Calculated properties

crystal & symmetry & method & λ$_{ep}$ (r2SCAN) \\
\hline
Co2Be9Al & P-4m2 & linear response in r2SCAN & 0.24 \\
TiPt6Sn & I4/mmm & linear response in r2SCAN & 0.16 \\
Ba2Pt2Ag & Immm & linear response in r2SCAN & 0.31 \\
BaAu & Cmcm, #63 & linear response in r2SCAN & 0.40 \\